V₃S₂ in I4/mmm by r2SCAN+rVV10 => DOS near EF (about ±0.2 eV) 0.666 states/eV per atom